First-principles data

Q: What does DFT-PBE give for AlInMnNi (P4/mmm) (under biaxial strain of +1% in the (001) plane)?
A: The atomic volume is 14.7 Å3/atom.

Task: estimate the DFT-r2SCAN result for Sn3GeO8 (Immm) ((100) plane strained biaxially by +1.5%, remaining dimensions unchanged).
Answer: calculated E_g^dir 1.450 eV